Computed values

1. Ru<sub>3</sub>IrSi<sub>4</sub> [Pm]: GGA-PBEsol electronic DOS in a window of about ±0.2 eV centered on the Fermi energy 0.488 states/eV per atom
2. Hg<sub>3</sub>Sb [Pmm2], on the lattice of Ag3Sb: DFT-LDA electronic DOS in a window of about ±0.2 eV centered on the Fermi energy 0.383 states/eV per atom, ⟨v<sub>F</sub>⟩ 10.17 10⁵ m/s
3. Ge<sub>4</sub>SnSiN<sub>8</sub> [R3m]: HSE06+D3(BJ) calculated energy band gap 2.81 eV
4. Mg2STe [P3m1], +2% biaxial strain in the (0001) plane, other dimensions held: GLLB-SC calculated smallest valence-to-conduction band gap at the same k-point 3.577 eV